Within r²SCAN on HSE06 geometries, the W_Hf-Sn_Hf associate in monoclinic hafnium dioxide (No. 14) (charge -2, spin 1, about C1 symmetry, nucleus: Hf with 7 O at 2.04 to 2.24 Å, 3.39 Å from the atom with the most spin) is found to have a net spin on the atom (in its Voronoi cell) of 0.008 electrons.

A fluorine interstitial neighboring substitutional vanadium on the silicon site in 4H-carborundum (No. 186) (4H polytype, charge +1, spin 1/2, on the quasi-cubic site of Si, about C1 symmetry, nucleus: Si with 4 C at 1.87 to 1.89 Å, 3.22 Å from the atom with the most spin) was studied in DD-PBE0 on HSE06 geometries, where its net spin on the atom (in its Voronoi cell) equals 0.002 electrons.

Within r²SCAN on HSE06 geometries, the C_O-C_O associate in hafnium zirconate (No. 7) (polar orthorhombic phase, Hf and Zr in alternate (001) planes, charge +1, spin 1/2, on the O site with 2 Hf and 2 Zr at a mean 2.19 Å and the O site with 2 Hf and 2 Zr at a mean 2.19 Å, about C1 symmetry, nucleus: Zr with 6 O at 1.97 to 2.43 Å and 2 C at 2.28 to 2.32 Å, 2.28 Å from the atom with the most spin) (remark: this charge is never the stable one) is found to have a net spin on the atom (in its Voronoi cell) of 0.122 electrons.

The Si_C-Mg_C associate in carbon (No. 227) (charge -1, spin 1/2, about Cs symmetry, nucleus: C with 4 C at 1.52 to 1.55 Å, 4.33 Å from the atom with the most spin) was studied in r²SCAN on HSE06 geometries, where its net spin on the atom (in its Voronoi cell) equals 0.011 electrons.

The point defect Au_Ga in β-gallia (charge +1, spin 1/2, on the Ga site with 6 O at a mean 2.00 Å, about C1 symmetry, nucleus: Au with 6 O at 1.99 to 2.25 Å, part of the defect and with the most spin) was studied in PBEsol on HSE06 geometries, where its net spin on the atom (in its Voronoi cell) equals 0.371 electrons.

The N_O-Ca_Y associate in cubic yttrium(III) oxide (No. 206) (charge +2, spin 1, on the Y site with 6 O at a mean 2.28 Å, about C1 symmetry, nucleus: Y with 6 O at 2.16 to 2.63 Å, 3.4 Å from the atom with the most spin) was studied in PBEsol on HSE06 geometries, where its net spin on the atom (in its Voronoi cell) equals 0.008 electrons.

Within PBEsol on HSE06 geometries, the Va_Si-Bi_Si associate in elemental silicon (charge 0, spin 1/2, about Cs symmetry, nucleus: Si with 3 Si at 2.34 to 2.35 Å, 3.85 Å from the atom with the most spin) (remark: the ground state is unsure; may be spin-contaminated) is found to have a net spin on the atom (in its Voronoi cell) of -0.092 electrons.

Within PBEsol on HSE06 geometries, the point defect Cr_Ti in rutile (titanium(IV) oxide) (charge +1, spin 1/2, about C1 symmetry, nucleus: Cr with 6 O at 1.62 to 2.25 Å, part of the defect and with the most spin) is found to have a net spin on the atom (in its Voronoi cell) of 0.986 electrons.

The point defect Va_Si in zircon-type hafnium(IV) silicate (charge +2, spin 2, about Cs symmetry, nucleus: O with 1 O at 1.32 Å and 1 Hf at 2.27 Å, 6.44 Å from the atom with the most spin) was studied in r²SCAN on HSE06 geometries (remark: a lower, rearranged state exists; the state is in doubt), where its net spin on the atom (in its Voronoi cell) equals 0.541 electrons.

The F_i-Zr_Si associate in alpha-quartz silicon(IV) oxide (No. 154) (charge 0, spin 1/2, about C1 symmetry, nucleus: Zr with 4 O at 1.91 to 2.16 Å and 1 F at 2.07 Å, part of the defect, 2.16 Å from the atom with the most spin) was studied in r²SCAN on HSE06 geometries, where its net spin on the atom (in its Voronoi cell) equals -0.009 electrons.

Within r²SCAN on HSE06 geometries, the point defect Ni_i in sapphire (aluminium oxide) (charge +2, spin 1, about S6 symmetry, nucleus: Ni with 6 O at 1.97 Å and 2 Al at 2.24 Å, part of the defect and with the most spin) is found to have a net spin on the atom (in its Voronoi cell) of 1.560 electrons.

Within HSE06, Zr on La's site in hexagonal La2O3 (P-3m1) (charge 0, spin 1/2, about Cs symmetry, nucleus: La with 7 O at 2.34 to 2.77 Å, 6.4 Å from the atom with the most spin, mean of 2 alike) (remark: this charge is never the stable one) is found to have a net spin on the atom (in its Voronoi cell) of 0.003 electrons, a net d spin on the atom (in its PAW sphere) of 0.002 electrons and a net f spin on the atom (in its PAW sphere) of 0.001 electrons.

The Si_Al-Ge_Al associate in aluminium nitride (charge -1, spin 1/2, about Cs symmetry, nucleus: Si with 4 N at 1.68 to 1.81 Å, part of the defect, 3.47 Å from the atom with the most spin) was studied in DD-PBE0 on HSE06 geometries (remark: this charge is never the stable one), where its net spin on the atom (in its Voronoi cell) equals 0.009 electrons.

Within DD-PBE0 on HSE06 geometries, the Va_Ge-In_Ge associate in germanium (at the measured lattice, charge -2, spin 1/2, about C2h symmetry, nucleus: Ge with 3 Ge at 2.46 to 2.49 Å and 1 In at 2.83 Å, 3.74 Å from the atom with the most spin, mean of 2 alike) (remark: probably depends on the cell's size; sensitive to the k-mesh) is found to have a net spin on the atom (in its Voronoi cell) of 0.001 electrons.

The N_O-Mg_In associate in bixbyite indium sesquioxide (No. 206) (charge +1, spin 1/2, on the In site with 6 O at a mean 2.19 Å, about C1 symmetry, nucleus: In with 5 O at 2.12 to 2.24 Å and 1 N at 2.29 Å, 2.29 Å from the atom with the most spin) was studied in DD-PBE0 on HSE06 geometries, where its net spin on the atom (in its Voronoi cell) equals -0.002 electrons.

Within HSE06, Si on Zr's site next to interstitial O in monoclinic ZrO2 (P21/c) (charge +1, spin 1/2, about C1 symmetry, nucleus: Zr with 7 O at 2.06 to 2.25 Å, 3.01 Å from the atom with the most spin) is found to have a net spin on the atom (in its Voronoi cell) of 0.002 electrons, a net s spin on the atom (in its PAW sphere) of 0.001 electrons, a net p spin on the atom (in its PAW sphere) of 0.001 electrons and a net d spin on the atom (in its PAW sphere) of -0.001 electrons.